Calculated properties

DFT (r2SCAN) run on CsC6 (P63/mmc, no. 194) finished: 400–700 nm absorption cross section per volume of a sphere in water in the small-particle limit = 42 μm²/μm³, 700–1350 nm absorption cross section per volume of a sphere in water in the small-particle limit = 7.3 μm²/μm³
DFT (r2SCAN) run on BaAlSi (Pnma, no. 62) finished: 400–700 nm absorption cross section per volume of a sphere in water in the small-particle limit = 14 μm²/μm³, 700–1350 nm absorption cross section per volume of a sphere in water in the small-particle limit = 7.4 μm²/μm³
DFT (r2SCAN) run on Ti6PdGe (Pm-3, no. 200) finished: 400–700 nm absorption cross section per volume of a sphere in water in the small-particle limit = 18 μm²/μm³, 700–1350 nm absorption cross section per volume of a sphere in water in the small-particle limit = 2.9 μm²/μm³
DFT (r2SCAN) run on VRu2Ir (P1, no. 1) finished: 400–700 nm absorption cross section per volume of a sphere in water in the small-particle limit = 5.8 μm²/μm³, 700–1350 nm absorption cross section per volume of a sphere in water in the small-particle limit = 2.5 μm²/μm³
DFT (r2SCAN) run on ZrNiAg (P4/nmm, no. 129) finished: 400–700 nm absorption cross section per volume of a sphere in water in the small-particle limit = 10 μm²/μm³, 700–1350 nm absorption cross section per volume of a sphere in water in the small-particle limit = 4.5 μm²/μm³
DFT (r2SCAN) run on CaZn (Cmcm, no. 63) finished: 400–700 nm absorption cross section per volume of a sphere in water in the small-particle limit = 46 μm²/μm³, 700–1350 nm absorption cross section per volume of a sphere in water in the small-particle limit = 3.8 μm²/μm³
DFT (r2SCAN) run on Pd3PtSn (Pnma, no. 62) finished: 400–700 nm absorption cross section per volume of a sphere in water in the small-particle limit = 16 μm²/μm³, 700–1350 nm absorption cross section per volume of a sphere in water in the small-particle limit = 3.9 μm²/μm³
DFT (r2SCAN) run on Ca3Cu8Ag (R3m, no. 160) finished: 400–700 nm absorption cross section per volume of a sphere in water in the small-particle limit = 29 μm²/μm³, 700–1350 nm absorption cross section per volume of a sphere in water in the small-particle limit = 3.6 μm²/μm³
r2SCAN+rVV10 run on La5As4Se (C2/m) finished: 400–700 nm absorption cross section per volume of a sphere in water in the small-particle limit = 9.6 μm²/μm³, 700–1350 nm absorption cross section per volume of a sphere in water in the small-particle limit = 2.6 μm²/μm³
r2SCAN+rVV10 run on AuBiSb (C2, no. 5) finished: 400–700 nm absorption cross section per volume of a sphere in water in the small-particle limit = 13 μm²/μm³, 700–1350 nm absorption cross section per volume of a sphere in water in the small-particle limit = 3.2 μm²/μm³
DFT (r2SCAN) run on Hf3GeN2 (P63/mmc, no. 194) finished: 400–700 nm absorption cross section per volume of a sphere in water in the small-particle limit = 15 μm²/μm³, 700–1350 nm absorption cross section per volume of a sphere in water in the small-particle limit = 3.7 μm²/μm³
DFT (r2SCAN) run on LaCu3Ga2 (P63/mmc) finished: 400–700 nm absorption cross section per volume of a sphere in water in the small-particle limit = 21 μm²/μm³, 700–1350 nm absorption cross section per volume of a sphere in water in the small-particle limit = 5.9 μm²/μm³
r2SCAN+rVV10 run on Sn6P2Se3S (C2/m, no. 12) finished: 400–700 nm absorption cross section per volume of a sphere in water in the small-particle limit = 8.4 μm²/μm³, 700–1350 nm absorption cross section per volume of a sphere in water in the small-particle limit = 4.3 μm²/μm³
DFT (r2SCAN) run on Y2IrPt3Si4 (P-4m2, no. 115) finished: 400–700 nm absorption cross section per volume of a sphere in water in the small-particle limit = 16 μm²/μm³, 700–1350 nm absorption cross section per volume of a sphere in water in the small-particle limit = 7.5 μm²/μm³
DFT (r2SCAN) run on ScCuAg (P4/mmm, no. 123) finished: 400–700 nm absorption cross section per volume of a sphere in water in the small-particle limit = 18 μm²/μm³, 700–1350 nm absorption cross section per volume of a sphere in water in the small-particle limit = 7.4 μm²/μm³
DFT (r2SCAN) run on Sc6BiSb3As2 (C2/m, no. 12) finished: 400–700 nm absorption cross section per volume of a sphere in water in the small-particle limit = 12 μm²/μm³, 700–1350 nm absorption cross section per volume of a sphere in water in the small-particle limit = 4.6 μm²/μm³
DFT (r2SCAN) run on Zr3InN (Cmcm, no. 63) finished: 400–700 nm absorption cross section per volume of a sphere in water in the small-particle limit = 15 μm²/μm³, 700–1350 nm absorption cross section per volume of a sphere in water in the small-particle limit = 5.5 μm²/μm³
DFT (r2SCAN) run on BaPt4Ga2 (P42/mnm, no. 136) finished: 400–700 nm absorption cross section per volume of a sphere in water in the small-particle limit = 15 μm²/μm³, 700–1350 nm absorption cross section per volume of a sphere in water in the small-particle limit = 4.8 μm²/μm³
DFT (r2SCAN) run on AgAu15In4 (P4/mmm) finished: 400–700 nm absorption cross section per volume of a sphere in water in the small-particle limit = 25 μm²/μm³, 700–1350 nm absorption cross section per volume of a sphere in water in the small-particle limit = 2.0 μm²/μm³
DFT (r2SCAN) run on LaCu2Sb2 (Cmcm, no. 63) finished: 400–700 nm absorption cross section per volume of a sphere in water in the small-particle limit = 15 μm²/μm³, 700–1350 nm absorption cross section per volume of a sphere in water in the small-particle limit = 6.4 μm²/μm³
DFT (r2SCAN) run on LaCoP (P63/mmc) finished: 400–700 nm absorption cross section per volume of a sphere in water in the small-particle limit = 22 μm²/μm³, 700–1350 nm absorption cross section per volume of a sphere in water in the small-particle limit = 7.1 μm²/μm³
DFT (r2SCAN) run on PtCu5Al2 (Pbam, no. 55) finished: 400–700 nm absorption cross section per volume of a sphere in water in the small-particle limit = 24 μm²/μm³, 700–1350 nm absorption cross section per volume of a sphere in water in the small-particle limit = 2.8 μm²/μm³
DFT (r2SCAN) run on YNi5Sb3 (Cmcm) finished: 400–700 nm absorption cross section per volume of a sphere in water in the small-particle limit = 18 μm²/μm³, 700–1350 nm absorption cross section per volume of a sphere in water in the small-particle limit = 6.6 μm²/μm³
DFT (r2SCAN) run on Mg5Pt6Ag (Immm) finished: 400–700 nm absorption cross section per volume of a sphere in water in the small-particle limit = 20 μm²/μm³, 700–1350 nm absorption cross section per volume of a sphere in water in the small-particle limit = 5.8 μm²/μm³